manganese gold oxide (MnAuO$_{3}$) (space group #11), neutral point defect Au$_{\mathrm{i}}$, 30 atoms/cell
functional: PBEsol
remark: not the ground state; doubtful: it relaxed to a cell whose proportions differ from the given one's by over 8%
total spin moment m$_{s}$ of the cell: 23.2 μB
largest atomic spin magnetic moment: 3.404 μB

delafossite CuInO$_{2}$ (space group #166), point defect Ir$_{\mathrm{Cu}}$, 1/13 substitution
functional: r2SCAN+D3(BJ)-ATM
total spin moment m$_{s}$ of the cell: 2 μB
largest atomic spin magnetic moment: 1.161 μB

tungsten oxide (WO$_{3}$) (space group #57), vanadium substitutional on tungsten, 1/8 substitution
functional: LDA+U
remark: doubtful: the moment doesn't fit the electron count, so bands are partly filled on this k-mesh
total spin moment m$_{s}$ of the cell: 0.633 μB
largest atomic spin magnetic moment: 0.063 μB

thallium copper indium chloride (TlCu$_{2}$InCl$_{6}$) (space group #148), point defect Ti$_{\mathrm{In}}$, 1/4 substitution
functional: r²SCAN
total spin moment m$_{s}$ of the cell: 1 μB
largest atomic spin magnetic moment: 0.947 μB

magnesium zinc oxide (Mg$_{2}$Zn$_{5}$O$_{7}$) (space group #12), point defect Ag$_{\mathrm{Zn}}$ (site 1 of 3), 1/15 substitution
functional: WC
total spin moment m$_{s}$ of the cell: 1 μB
largest atomic spin magnetic moment: 0.366 μB

rutile-like CoC$_{4}$N$_{6}$, point defect S$_{\mathrm{N}}$ (next to 1 C), 1/24 substitution
functional: EV93
total spin moment m$_{s}$ of the cell: 4.989 μB
largest atomic spin magnetic moment: 1.568 μB

Cu$_{3}$TaS$_{3}$Te (space group #160), point defect Mn$_{\mathrm{Cu}}$, 1/12 substitution
functional: r²SCAN
total spin moment m$_{s}$ of the cell: 4 μB
largest atomic spin magnetic moment: 3.767 μB

w-BN (space group #186), point defect Cl$_{\mathrm{N}}$, 1/36 substitution
functional: PBEsol
remark: doubtful
total spin moment m$_{s}$ of the cell: 0.121 μB
largest atomic spin magnetic moment: 0.012 μB

ScAgTl2F6 (space group I4/m), Hg substituting for Tl, 1 in 6
functional: vdW-DF-C09
remark: doubtful
total spin moment m$_{s}$ of the cell: 0.383 μB
largest atomic spin magnetic moment: 0.216 μB

CuTa2O6 (space group P-1), Hf substituting for Ta, 1 in 8
functional: PBEsol
remark: not the ground state
total spin moment m$_{s}$ of the cell: 3 μB
largest atomic spin magnetic moment: 0.528 μB

beta-BiTaO$_{4}$, point defect Sr$_{\mathrm{Ta}}$ (site 1 of 2), 1/4 substitution
functional: MS0
total spin moment m$_{s}$ of the cell: 0.999 μB
largest atomic spin magnetic moment: 0.206 μB

magnesium lutetium titanium oxide (MgLu$_{2}$TiO$_{6}$) (space group #14), point defect Bi$_{\mathrm{Ti}}$, 1/4 substitution
functional: LDA
total spin moment m$_{s}$ of the cell: 1 μB
largest atomic spin magnetic moment: 0.189 μB